Within DFT-r2SCAN, NiZnSn (F-43m) is found to have a Fermi-level density of states of 0.41 per eV per atom.

orthorhombic FeTaSi2 (Immm) was studied in DFT-r2SCAN, where its Fermi-level density of states equals 0.36 per eV per atom.

Within DFT-r2SCAN, tetragonal GaNbZr2 (P4/mmm) is found to have a Fermi-level density of states of 1.11 per eV per atom.

orthorhombic InFe2La (Pmma) was studied in DFT-r2SCAN, where its Fermi-level density of states equals 0.78 per eV per atom.

Within r²SCAN+rVV10, rhombohedral Ba4N2F (R-3m) is found to have a Fermi-level density of states of 0.33 per eV per atom.

TlCuScSe3 (P21/m) was studied in r²SCAN+rVV10, where its Fermi-level density of states equals 0.44 per eV per atom.

monoclinic Au3Pd4Fe2 (C2/m) was studied in DFT-r2SCAN, where its Fermi-level density of states equals 0.65 per eV per atom.

tetragonal Mg5YCa2 (I4/mmm) was studied in DFT-r2SCAN, where its Fermi-level density of states equals 0.70 per eV per atom.

Within r²SCAN+rVV10, tetragonal In2GeTe4 (I-42m) is found to have a Fermi-level density of states of 0.031 per eV per atom.

monoclinic Co19Si8B4 (C2) was studied in DFT-r2SCAN, where its Fermi-level density of states equals 0.29 per eV per atom.

NbRhGa (P-6m2) was studied in DFT-r2SCAN, where its Fermi-level density of states equals 0.41 per eV per atom.

Within DFT-r2SCAN, monoclinic SnRh3Te5 (P2/m) is found to have a Fermi-level density of states of 0.37 per eV per atom.

hexagonal Ti6Sb2S (P-62m) was studied in DFT-r2SCAN, where its Fermi-level density of states equals 0.89 per eV per atom.

Within DFT-r2SCAN, ScCuAu4Zn2 (R-3m) is found to have a Fermi-level density of states of 0.32 per eV per atom.

HfFe4Rh (F-43m) was studied in DFT-r2SCAN, where its Fermi-level density of states equals 0.69 per eV per atom.

Within DFT-r2SCAN, Ba5Mg4In (P4/mmm) is found to have a Fermi-level density of states of 0.77 per eV per atom.

Y2Ni3PdP4 (P-4m2) was studied in DFT-r2SCAN, where its Fermi-level density of states equals 0.32 per eV per atom.

tetragonal RhY5Te4 (I4/mmm) was studied in r²SCAN+rVV10, where its Fermi-level density of states equals 0.47 per eV per atom.

AuGeTe3 (C2/m) was studied in r²SCAN+rVV10, where its Fermi-level density of states equals 0.28 per eV per atom.

orthorhombic GaIr4Ta3 (Pmmm) was studied in DFT-r2SCAN, where its Fermi-level density of states equals 0.60 per eV per atom.

tetragonal Bi2MgSr (P4/nmm) was studied in r²SCAN+rVV10, where its Fermi-level density of states equals 0.23 per eV per atom.

Within DFT-r2SCAN, Ca5Ge5Si2 (C2/m) is found to have a Fermi-level density of states of 0.39 per eV per atom.

monoclinic Pd9SrGe3 (C2/m) was studied in DFT-r2SCAN, where its Fermi-level density of states equals 0.45 per eV per atom.

Within DFT-r2SCAN, LaCoC2 (Cc) is found to have a Fermi-level density of states of 0.083 per eV per atom.

Within DFT-r2SCAN, tetragonal AuAg2Sr5 (I4/mcm) is found to have a Fermi-level density of states of 0.57 per eV per atom.

Within DFT-r2SCAN, MgIn15Sn4 (P4/mmm) is found to have a Fermi-level density of states of 0.45 per eV per atom.

hexagonal Pt3Np (P63/mmc) was studied in DFT-r2SCAN, where its Fermi-level density of states equals 0.33 per eV per atom.

orthorhombic TiHf (Cmcm) was studied in DFT-r2SCAN, where its Fermi-level density of states equals 0.87 per eV per atom.

Within DFT-r2SCAN, tetragonal GaInMg5 (P4/mmm) is found to have a Fermi-level density of states of 0.30 per eV per atom.

Within DFT-r2SCAN, tetragonal Ir5MnMg2B2 (P4/mbm) is found to have a Fermi-level density of states of 0.28 per eV per atom.

Within DFT-r2SCAN, Ag5AuZn6 (Immm) is found to have a Fermi-level density of states of 0.22 per eV per atom.

Within r²SCAN+U, Sr5Fe3W2O15 (I4/m) is found to have a Fermi-level density of states of 0.11 per eV per atom.